DFT results

compound & space group & case & method & result & experimental value \\
\hline
Li4CdO3 & R-3m, No. 166 & - & hybrid DFT (HSE06) & calculated minimum direct energy gap 4.22 eV & - \\
AuInI4 & I-4, No. 82 & (213)-oriented surface & r2SCAN+rVV10 & specific surface energy 0.16 J m-2 & - \\
Zn2Ge2Sb3P & C2 & - & DFT (r2SCAN) & K_0 59 GPa & - \\
MnO2 & I4/m & transition: Néel & HSE06 fit to orders & mean-field Néel temperature T_N from HSE06 energy mapping 111 K; Curie-Weiss temperature from HSE06 energy mapping -59 K; magnon bandwidth W from a fit to HSE06 energies of magnetic configurations 22 meV; spin-wave velocity (HSE06, total-energy mapping) 4.0 km s⁻¹ & MnO2 (phase not stated): Curie-Weiss temperature = -480 K \\
SiSe & Fm-3m & (100) surface & r2SCAN+rVV10 & specific surface energy 0.33 J m-2 & - \\
MnRu3 & P6_3/mmc, No. 194 & - & r2SCAN+DMFT at 600 K with a fixed double counting & relative DMFT spectral weight of the magnetic ions at the poorer gap edge (taken as 0 for no gap or a gap set by a wide band) 0.00 %; average long-lived magnetic moment of the Mn atoms from DMFT 0.75 μB & - \\
Sr2CaTi3O9 & P4/mmm, No. 123 & - & DFT (r2SCAN) & atomic volume 11.8 A^3/atom & - \\
Sr2SiS4 & P2_1/m, No. 11 & (011)-oriented surface & DFT (r2SCAN) & specific surface energy 0.33 J m-2 & - \\
B2 OsAl & - & - & DFT (r2SCAN) & K_0 256 GPa & - \\
CuMg2InSe4 & Cm & - & r2SCAN+rVV10 & K_0 55 GPa & - \\
Sc6OsO12 & R-3 & - & DFT (r2SCAN) & magnetization M 0.00 μ_B/atom & - \\
Fe6AlGe & P4/mmm & (112) surface & DFT (r2SCAN) & specific surface energy 1.98 J m-2 & - \\